BaB2O3F2 in #157; HSE06; calculated bandgap 8.7 eV